rutile GeO2 (P42/mnm), vacancy of Ge, charge -1, spin 1/2, about Cs symmetry | DD-PBE0 on HSE06 geometries (remark: the state is in doubt) | net spin magnetization summed over all Ge sites: 0.00 electrons | net spin magnetization summed over all O sites: 1.00 electrons